- aqueous cleavage of the Si-O bond of Si(OH)-O at a bridgehead of the cage Si(OSiH2O)3SiH (a cluster model of SiO2) by HF with H3O⁺, 3 further explicit waters, etchant at 1 mol/L, its parts already together, associative path: B3LYP-D4/C-PCM (remark: this method missed its lab check) Gibbs energy rise at 25 °C (between the two points that set ωB97M-V's barrier) 75.8 kJ/mol